DFT results

Compound & Symmetry & Case & Method & Remark & Result \\
\hline
CdZn₃S₃Se & Pm & Bi_Se defect, at a (001) biaxial strain of +1% (ordered structure's axes), site fraction 1/4 & DFT-PBEsol & doubtful: the moment doesn't fit the electron count, so bands are partly filled on this k-mesh & net spin moment of the cell 0.850 μB; largest spin moment on one atom 0.226 μB \\
CdZnTe2 & P3m1 & Bi substituting for Cd, 1 in 9 & DFT-PBE & doubtful & net spin moment of the cell 0.498 μB; largest spin moment on one atom 0.107 μB \\
titanium(III) chloride & - & Pb_Ti defect in a sheet, 25% Pb-doped & DFT (LDA) & - & net spin moment of the cell 1.987 μB; largest spin moment on one atom 0.655 μB \\
rock salt cadmium(II) sulfide & - & Mn_Cd defect, 1-in-16 replacement & DFT (r2SCAN) & - & net spin moment of the cell 5.001 μB; largest spin moment on one atom 4.458 μB \\
ordered Sn₀.₅Ge₀.₅O₂ & P3̄m1 & v_Sn⁰ defect, cell size N_atoms = 24 & DFT (LDA) & - & net spin moment of the cell 4 μB; largest spin moment on one atom 0.631 μB \\
BaSrTi2O6 & Amm2 & N substituting for O (site 4 of 4), 16.7% N & DFT-PBEsol & - & net spin moment of the cell 1 μB \\
lead titanium oxide & Cmm2 & Cl_O defect (2-fold site), doped at 1 in 24, biaxially strained by -2.4% in the (110) plane & DFT (LDA) & doubtful & net spin moment of the cell 0.100 μB; largest spin moment on one atom 0.016 μB \\
Sc4GaAl3N8 & Pm & neutral Al vacancy (site 1 of 3), 32-atom cell & RPBE & doubtful: the moment doesn't fit the electron count, so bands are partly filled on this k-mesh & net spin moment of the cell 1.352 μB; largest spin moment on one atom 0.216 μB \\